Simulation summary

| formula | method | nearest-neighbour distance to Ni at the preferred adsorption site [angstrom] | adatom height at the lowest-energy site, relative to the outermost atom of the clean surface [angstrom] | QTAIM (Bader) charge at the minimum-energy site [e] | magnitude of the adatom's Hirshfeld magnetic moment (spin only) at the lowest-energy site [μ_B] | energy of the hcp hollow relative to the fcc hollow [eV] |
|---|---|---|---|---|---|---|
| isolated Mn adatom on Ni(111) | RPBE | 2.41 | 1.90 | 0.52 | 4.38 | -0.025 |